First-principles data

According to r2SCAN, Cr2SiB2 [Pmmn, no. 59] (no spin) has a calculated energy band gap of 0.00 eV.
At the r2SCAN+rVV10 level, lizardite (Mg3Si2O5(OH)4) [P31m, no. 157] shows a calculated energy band gap of 4.98 eV.
According to GW (G₀W₀@r2SCAN), HgZn2Cl6 [C2/m] (start: r²SCAN) has a calculated energy band gap of 5.17 eV.
At the r2SCAN level, La5FeGe3 [P63/mcm] shows a calculated energy band gap of 0.00 eV.
At the HSE06 level, SiNCl [Pca21, no. 29] shows a calculated energy band gap of 6.88 eV.
At the HSE06 level, NaBeAs [P4/nmm, no. 129] shows a calculated energy band gap of 1.97 eV.
At the r2SCAN+U level, Sr2BiFeO6 [C2/m, no. 12] shows a calculated energy band gap of 1.12 eV.
At the r2SCAN level, CaZn(CO3)2 [I-42d, no. 122] shows a calculated energy band gap of 4.87 eV.
According to HSE06, Cs2CaScBr6 [R3m, no. 160] has a calculated energy band gap of 1.41 eV.
At the HSE06 level, Cs2CdF4 [I4/mmm, no. 139] shows a calculated energy band gap of 6.15 eV.
At the HSE06 level, argyrodite Li6O(PO4)Cl shows a calculated energy band gap of 7.29 eV.
At the PBE level, Gd3CuS5 [Cmc21] shows a calculated energy band gap of 0.00 eV.
According to HSE06, Tl3SeF [R-3, no. 148] has a calculated energy band gap of 0.77 eV.
According to r2SCAN+rVV10, AgZr2Se4 [P2/m, no. 10] has a calculated energy band gap of 0.00 eV.
According to r2SCAN, CeIr3Si2 [Imma, no. 74] has a calculated energy band gap of 0.00 eV.
According to PBE, Mg4Rh7P6 [Im-3m, no. 229] has a calculated energy band gap of 0.00 eV.